Calculated properties

Q: What does r2SCAN+rVV10 give for F-43m InAs(110) on P-43m Cu<sub>3</sub>TaS<sub>4</sub>(110)?
A: The work of separation per unit area is 0.72 J/m2, the smallest cross-interface atomic separation is 2.29 Å and the interface dipole (ID) is -0.83 eV.

Task: estimate the r2SCAN+rVV10 with HSE06 band edges result for monolayer Mo<sub>0.5</sub>W<sub>0.5</sub>Te<sub>2</sub> stacked on monolayer WS<sub>2</sub>.
Answer: conduction band lineup (Mo<sub>0.5</sub>W<sub>0.5</sub>Te<sub>2</sub> measured from WS<sub>2</sub>) 0.151 eV